DFT results

According to DFT (r2SCAN), trigonal CaCuMnSe₄Zn (P3m1, trigonal) has a volume per atom of 23.4 Å³ per atom.